| formula | space group | case | theory | remark | result |
|---|---|---|---|---|---|
| Sc0.25Mn0.75B2 | P6/mmm | random substitutional alloy | r²SCAN | - | ΔEf -0.45 eV per atom |
| (010) orthorhombic Ir1 Ni1 O4 surface | Cmmm | terminated by O over NiIrO2 | r²SCAN | - | work function 6.83 eV |
| bixbyite indium(III) oxide | - | vacancy-assisted diffusion of substitutional F on O sites, charge state +1 | HSE | r2SCAN's barrier changed by -0.48 eV from the smaller supercell to the larger, so it may not be converged in the cell's size; The final single points moved r2SCAN's barrier by +0.17 eV, so it depends on the k-points, or on which electronic state a run finds; At the lowest form or the saddle a carrier is only weakly bound, and spreads over much of the supercell; r2SCAN's value in the smaller cell, where this and the later corrections are taken, differs from the larger cell's by 0.31 eV; this method missed its lab check | migration energy barrier for 3D percolation 1.43 eV |
| tetragonal lead tellurite | - | point defect O_i | r²SCAN with HSE06 band edges | further charges may be stable | E_ZPL (hole capture, initial charge -2) 2.09 eV; Franck–Condon shift for hole capture at charge -2 1.16 eV; average phonon energy for hole capture in charge state -2 31 meV; S (Huang–Rhys, lower bound) for h⁺ capture at q = -2 37.7; classical barrier ΔEb for non-radiative hole capture in the -2 charge state 0.19 eV; vertical emission energy for radiative hole capture by the -2 state 0.93 eV |
| tetragonal Ta2Si (ditantalum silicide) | I4/mcm | point defect Va_Si^{0}, Si-rich | r²SCAN | - | formation energy before geometry optimization 3.85 eV; change in total magnetic moment 0.0 μ_B |
| Mg6Ge2Si | Immm | (110) surface, ending in 3 Mg over Ge2Si, from the bulk band edges | r²SCAN | - | VBM depth below vacuum 3.23 eV |
| (20-1) monoclinic Nb2 Se4 V1 surface | C2/m | terminated by Se over Se and Nb | r²SCAN | - | E_surf 0.33 J m⁻² |
| (20-1) monoclinic Co1 Dy2 Ge2 surface | C2/m | terminated by Dy over DyGe | r²SCAN | 4f moments left out | local moment on the cobalt atoms nearest the surface 1.35 μ_B |
| (001) triclinic Bi1 Fe1 O1 Te2 surface | P1 | terminated by Te over Bi | r²SCAN | - | work function 4.55 eV |
| GaSb (gallium antimonide) | - | interstitial P diffusion, charge state +1 | RPA+ on HSE06's orbitals | - | migration energy barrier for 3D percolation 0.65 eV |
| Ba7Zr(BO3)6 | R-3 | self-trapped electron | r²SCAN | - | self-trapping energy EST 1.09 eV; trap level below the conduction band edge 2.39 eV; energy cost of the lattice distortion 1.30 eV |
| (11-20) trigonal KNaTeO3·3H2O surface | P31c | terminated by H (out of OH) over O2H (out of O3H), H and O, from the bulk band edges | r²SCAN | - | electron affinity χ 0.89 eV |